Computed values

CdMn4S5 (R-3m), +1.5% biaxial strain in the (0001) plane | DFT (PBEsol) (remark: doubtful) | strain energy: 2.592 meV/atom
Cu₃Pt₂Co₃ (No. 115) | DFT (PBEsol) | volume: 12.1 Å3/atom
GeSi₇ (No. 146), -1.5% biaxial strain in the (0001) plane | DFT (PBEsol) | D(E) averaged from about 0.2 eV below to about 0.2 eV above EF: 0.136 states/eV per atom | strain energy: 4.786 meV/atom | average of the two in-plane principal stresses (tension taken as positive): -2.846 GPa
HgB2TiO6 (R-3), -1.5% biaxial strain in the (0001) plane | DFT (PBE) | volume: 10.8 Å3/atom